DFT results

amorphous Al77B15Y8 oxide; r2SCAN with HSE06's shift (remark: a learned potential made the glass); computed Tauc band gap 6.02 eV; optical constant n at 633 nm 1.681